First-principles data

Q: What does r2SCAN give for triclinic Y4Zr3O12 (P1, No. 1)?
A: The Y RMS displacement per axis at 0 K is 0.034 Å, the Zr RMS displacement per axis at 0 K is 0.033 Å and the O RMS displacement per axis at 0 K is 0.055 Å.

Task: estimate the r2SCAN+rVV10 result for rhombohedral Cs3Y2Br9 (R-3c, No. 167).
Answer: Cs RMS displacement per axis at 0 K 0.055 Å, Y RMS displacement per axis at 0 K 0.044 Å and Br RMS displacement per axis at 0 K 0.057 Å

Q: What does r2SCAN give for CaMg2TeO6 (R3)?
A: The Ca RMS displacement per axis at 0 K is 0.046 Å, the Mg RMS displacement per axis at 0 K is 0.051 Å, the Te RMS displacement per axis at 0 K is 0.028 Å and the O RMS displacement per axis at 0 K is 0.054 Å.

Task: estimate the r2SCAN result for Zr2InN (P63/mmc).
Answer: Zr RMS displacement per axis at 0 K 0.033 Å, In RMS displacement per axis at 0 K 0.039 Å and N RMS displacement per axis at 0 K 0.053 Å

Task: estimate the r2SCAN result for Cs2CrO4 (Pnma).
Answer: Cs RMS displacement per axis at 0 K 0.049 Å, Cr RMS displacement per axis at 0 K 0.046 Å and O RMS displacement per axis at 0 K 0.076 Å

Q: What does r2SCAN+rVV10 give for CdZn3Se4 (Amm2)?
A: The Cd RMS displacement per axis at 0 K is 0.046 Å, the Zn RMS displacement per axis at 0 K is 0.049 Å and the Se RMS displacement per axis at 0 K is 0.043 Å.

Q: What does r2SCAN give for TiCoP (Pnma)?
A: The Ti RMS displacement per axis at 0 K is 0.038 Å, the Co RMS displacement per axis at 0 K is 0.036 Å and the P RMS displacement per axis at 0 K is 0.041 Å.

Task: estimate the r2SCAN result for PbPa2O6 (P-3m1).
Answer: Pb RMS displacement per axis at 0 K 0.037 Å, Pa RMS displacement per axis at 0 K 0.025 Å and O RMS displacement per axis at 0 K 0.060 Å

Q: What does r2SCAN+U give for rhombohedral BaNi2(PO4)2 (R-3, No. 148)?
A: The Ba RMS displacement per axis at 0 K is 0.039 Å, the Ni RMS displacement per axis at 0 K is 0.039 Å, the P RMS displacement per axis at 0 K is 0.039 Å and the O RMS displacement per axis at 0 K is 0.055 Å.

Task: estimate the r2SCAN+U result for trigonal NiRhAsO6 (P-31c, No. 163).
Answer: Ni RMS displacement per axis at 0 K 0.040 Å, Rh RMS displacement per axis at 0 K 0.029 Å, As RMS displacement per axis at 0 K 0.034 Å and O RMS displacement per axis at 0 K 0.051 Å

Q: What does r2SCAN give for rhombohedral RbBe2(BO3)F2 (R32, No. 155)?
A: The Rb RMS displacement per axis at 0 K is 0.054 Å, the Be RMS displacement per axis at 0 K is 0.060 Å, the B RMS displacement per axis at 0 K is 0.053 Å, the O RMS displacement per axis at 0 K is 0.058 Å and the F RMS displacement per axis at 0 K is 0.070 Å.

Task: estimate the r2SCAN+rVV10 result for Sr2ZnBiP (P21/m).
Answer: Sr RMS displacement per axis at 0 K 0.047 Å, Zn RMS displacement per axis at 0 K 0.050 Å, Bi RMS displacement per axis at 0 K 0.037 Å and P RMS displacement per axis at 0 K 0.053 Å

Q: What does r2SCAN give for ilmenite CdSnO3 (R-3, No. 148)?
A: The Cd RMS displacement per axis at 0 K is 0.037 Å, the Sn RMS displacement per axis at 0 K is 0.031 Å and the O RMS displacement per axis at 0 K is 0.055 Å.

Q: What does r2SCAN+rVV10 give for Ag4Sn3Se8 (R-3m)?
A: The Ag RMS displacement per axis at 0 K is 0.051 Å, the Sn RMS displacement per axis at 0 K is 0.041 Å and the Se RMS displacement per axis at 0 K is 0.046 Å.

Q: What does r2SCAN+rVV10 give for orthorhombic Ba2MnTeSe2 (Pnma, No. 62)?
A: The Ba RMS displacement per axis at 0 K is 0.041 Å, the Mn RMS displacement per axis at 0 K is 0.049 Å, the Te RMS displacement per axis at 0 K is 0.041 Å and the Se RMS displacement per axis at 0 K is 0.046 Å.

Task: estimate the r2SCAN result for SrMg3Si2 (C2/m).
Answer: Sr RMS displacement per axis at 0 K 0.046 Å, Mg RMS displacement per axis at 0 K 0.061 Å and Si RMS displacement per axis at 0 K 0.056 Å

Q: What does r2SCAN+rVV10 give for monoclinic Ba5SnTe6 (C2/m, No. 12)?
A: The Ba RMS displacement per axis at 0 K is 0.042 Å, the Sn RMS displacement per axis at 0 K is 0.055 Å and the Te RMS displacement per axis at 0 K is 0.044 Å.

Q: What does r2SCAN+rVV10 give for orthorhombic SrBr2 (Pnma, No. 62)?
A: The Sr RMS displacement per axis at 0 K is 0.048 Å and the Br RMS displacement per axis at 0 K is 0.051 Å.

Q: What does r2SCAN give for Y2Si3O3N4 melilite?
A: The Y RMS displacement per axis at 0 K is 0.037 Å, the Si RMS displacement per axis at 0 K is 0.039 Å, the O RMS displacement per axis at 0 K is 0.054 Å and the N RMS displacement per axis at 0 K is 0.054 Å.

Task: estimate the r2SCAN+rVV10 result for AuAlTe2 (Ibam).
Answer: Au RMS displacement per axis at 0 K 0.048 Å, Al RMS displacement per axis at 0 K 0.056 Å and Te RMS displacement per axis at 0 K 0.042 Å

Task: estimate the r2SCAN+U result for triclinic Ca2Co3O8 (P-1, No. 2).
Answer: Ca RMS displacement per axis at 0 K 0.045 Å, Co RMS displacement per axis at 0 K 0.034 Å and O RMS displacement per axis at 0 K 0.052 Å

Q: What does r2SCAN give for Pr3UO6Cl3 (P63/m)?
A: The Pr RMS displacement per axis at 0 K is 0.034 Å, the U RMS displacement per axis at 0 K is 0.027 Å, the O RMS displacement per axis at 0 K is 0.057 Å and the Cl RMS displacement per axis at 0 K is 0.057 Å.

Q: What does r2SCAN+rVV10 give for trigonal InSiTe3 (P-31m, No. 162)?
A: The In RMS displacement per axis at 0 K is 0.046 Å, the Si RMS displacement per axis at 0 K is 0.051 Å and the Te RMS displacement per axis at 0 K is 0.042 Å.

Task: estimate the r2SCAN result for La3NbO7 (Pnma).
Answer: La RMS displacement per axis at 0 K 0.034 Å, Nb RMS displacement per axis at 0 K 0.033 Å and O RMS displacement per axis at 0 K 0.062 Å